Computed values

- orthorhombic Bi2Se2S (#62), Bi-site vacancy (V_Bi), 4c site (0.01, 0.25, 0.17): r2SCAN+rVV10 with HSE06 band edges transition level above valence band (+3/+1) 0.42 eV, transition level below conduction band (+3/+1) 1.11 eV, transition level above valence band (+1/-3) 0.74 eV, transition level below conduction band (+1/-3) 0.79 eV
- orthorhombic hafnia (#29), defect pair of an Y-on-Hf substitution and a Sr-on-Hf substitution (Y_Hf–Sr_Hf): HSE06 (remark: the host may rearrange around Sr_Hf–Y_Hf(+1)) transition level above valence band (+1/0) 0.64 eV, transition level below conduction band (+1/0) 5.44 eV
- cubic In3GaO6 (#206), O vacancy (V_O) diffusion, ion charge: -2, path: the easiest: r2SCAN on a learned potential's paths migration barrier 0.86 eV
- CaLaMgZn (P4mm), (001) surface, ending in Ca over Zn: r²SCAN work function 3.03 eV
- monoclinic K3SmAs2S8 (#15), (11-1)-oriented surface, outermost layer K, subsurface half a layer of K and 3 S, from the bulk band edges: HSE06 (remark: 4f levels left out) ionization potential 4.88 eV
- monoclinic ditellurium pentoxide (#4), interstitial H atom (H_i): r2SCAN with HSE06 band edges transition level above valence band (+1/-1) 2.25 eV, transition level below conduction band (+1/-1) 0.92 eV
- monoclinic Sr3ScP3 (#14), Sr-site vacancy (V_Sr), Wyck. 4e, frac. coords [0.31, 0.74, 0.79]: r2SCAN+rVV10 with HSE06 band edges (remark: further charges may be stable) emission width at 300 K (electron capture at charge -1) 0.35 eV
- InGa7O12 (P-1), F on O's site, site 2i at 0.06 0.27 0.04, in the growth that favours it most: r2SCAN with HSE06 band edges formation energy with Fermi level in mid gap -0.79 eV
- rutile titanium dioxide, defect pair of a Mg-on-Ti substitution and a Mg-on-Ti substitution (Mg_Ti–Mg_Ti): HSE06 (remark: sensitive to the host's soft mode; the host may rearrange around Mg_Ti–Mg_Ti(0)) metastable transition level above valence band (0/-1) 0.80 eV, metastable transition level below conduction band (0/-1) 2.58 eV
- orthorhombic zinc gallate (#74), Cl-on-O substitution (Cl_O), 8i Wyckoff site with reduced coordinates (0.24, 0.25, 1.0): HSE06 transition level above valence band (+1/0) 3.34 eV, transition level below conduction band (+1/0) 0.03 eV
- triclinic Sr(AsF6)F (#2), (001)-oriented surface, outermost layer F, subsurface F: r²SCAN surface energy 0.19 J/m²
- β-vanadium(V) oxide, C-on-O substitution (C_O), Wyck. 2e, frac. coords [0.68, 0.25, 0.0]: r2SCAN+rVV10 with HSE06 band edges unpaired electrons (charge +4) 0.00, unpaired electrons (charge +3) 1
- orthorhombic HfWSi (#62), (101)-oriented surface, outermost layer HfSi, subsurface Hf: r²SCAN tensile surface stress averaged over directions 1.3 N/m
- tetragonal Ba2Zn3As2O2 (#139), (103)-oriented surface, outermost layer ZnO, subsurface BaZn, from the bulk band edges: r²SCAN ionization potential 3.73 eV
- Sr4Ir0.5Rh0.5O6 (#167), randomly mixed alloy: r²SCAN volume 14.8 Å³ per atom
- cuprite (copper(I) oxide), defect pair of a Zn-on-Cu substitution and a Mg-on-Cu substitution (Zn_Cu–Mg_Cu): HSE06 (remark: the host may rearrange around Mg_Cu–Zn_Cu(+1); the host may rearrange around Mg_Cu–Zn_Cu(0)) transition level above valence band (+1/0) 0.83 eV, transition level below conduction band (+1/0) 1.20 eV
- ScRh2Si2 (I4/mmm), (101) surface, ending in Rh over Si: r²SCAN work function 4.76 eV
- wurtz-kesterite Li2ZnSnSe4, Cr-on-Sn substitution (Cr_Sn): r2SCAN with HSE06 band edges transition level above valence band (+1/0) 0.28 eV, transition level below conduction band (+1/0) 2.29 eV, transition level above valence band (0/-1) 1.69 eV, transition level below conduction band (0/-1) 0.89 eV
- RhBi2 (P21/c): r²SCAN nearest neighbours (Rh–Bi) 2.69 Å
- Cu2ScInO4 (P-3m1), Mg on Cu's site, in the growth that favours it most: r2SCAN with HSE06 band edges (remark: further charges may be stable) formation energy with Fermi level in mid gap 2.00 eV
- tetragonal Nb2VO6 (#136), (100)-oriented surface, outermost layer 3 O, subsurface Nb2V: r²SCAN moment within spheres of topmost atoms (V) 1.78 μB
- alpha-quartz SiO2 (P3221), H on O's site: r2SCAN with HSE06 band edges zero phonon line (hole capture at charge 0) 4.98 eV, relaxation energy (hole capture at charge 0) 1.46 eV, mean phonon energy (hole capture at charge 0) 84 meV, classical barrier to nonradiative capture (hole capture at charge 0) 2.13 eV, emission peak if radiative (hole capture at charge 0) 3.52 eV, emission width at 300 K (hole capture at charge 0) 0.85 eV
- tetragonal Bi2Cu2O2TeS (#99), (100)-oriented surface, outermost layer BiCuOTe, subsurface BiCuOS, from the bulk band edges: r²SCAN electron affinity 3.88 eV
- monoclinic Sr3CaHf4O12 (#6), F-on-O substitution (F_O), site 1b, x/a = 0.07, y/b = 0.5, z/c = 0.51: HSE06 transition level above valence band (+1/0) 5.90 eV, transition level below conduction band (+1/0) 0.01 eV